| Formula | Space group | Case | Functional | Result |
|---|---|---|---|---|
| CoNi₂Cu | P2/m | biaxially strained by -1.2% in the (010) plane | PBEsol | maximum first-shell bond length around nickel 2.464 Å |
| wolframite-type nickel tungstate | - | uniaxially strained by +2.4% along [100] | PBE | maximum first-shell bond length around nickel 2.086 Å; average lateral strain -0.690 % |
| PdNi₃ | Cmmm | uniaxially strained by -1% along [001] | PBE | maximum first-shell bond length around nickel 2.594 Å; average lateral strain 0.315 % |
| Ni₂GeSi | Pmc2₁ | - | PBEsol | maximum first-shell bond length around nickel 2.720 Å |